| Crystal | System | Theory | Remark | Initial-state In 1s binding-energy shift (relative to its element's mean in the defect-free film) [eV] | Initial-state In 1s binding-energy shift (relative to the same atom without the defect) [eV] |
|---|---|---|---|---|---|
| a-InGaZnO4 model prepared by cooling at 3 K/ps | In atom (bonded to 6 O; 3.93 Å from the defect) at an O vacancy holding one H (charge +1; as H on metal; the missing O was bonded to 1 Ga and 2 Zn; nearest metals Ga at 1.5 Å, Zn at 2.0 Å, Zn at 2.6 Å, Ga at 2.9 Å and Ga at 2.9 Å) | r2SCAN | not checked against measurements; a learned potential made the glass; includes a lasting rearrangement of the glass; without the cell's charged background, about 0.2 eV higher per unit of positive charge; with the core hole its sign may differ | -0.28 | -0.02 |